Computed values

## Pb8Cr7PoO32 (P1)
r²SCAN results
magnetic moment: 0.0 μB per atom

## LiGa2Al3O8 (P4_332)
r²SCAN results
magnetic moment: 0.0 μB per atom

## Hf6Ga2Pb3C3 (R-3m)
r²SCAN results
magnetic moment: 0.0 μB per atom

## Cu23ZnAs7PoS32 (P1)
r2SCANh results
magnetic moment: 0.0 μB per atom

## CaYPt4Si4 (P4mm)
r²SCAN results
magnetic moment: 0.0 μB per atom

## antimony(III) phosphate (P2_1/m)
HSE results
magnetic moment: 0.0 μB per atom

## Hf4Sn2N3 (P-3m1)
r²SCAN results
magnetic moment: 0.0 μB per atom

## Sr10As2Se7 (Pnnm)
r²SCAN results
magnetic moment: 0.0 μB per atom

## Li4CaO (P3m1)
r²SCAN results
magnetic moment: 0.0 μB per atom

## CsZr4N5 (R-3m)
r²SCAN results
magnetic moment: 0.0 μB per atom

## Tl4TiSiO10 (P2_1/m)
HSEsol results
magnetic moment: 0.0 μB per atom

## Zn2Al2Se5 (C2)
HSEsol results
magnetic moment: 0.0 μB per atom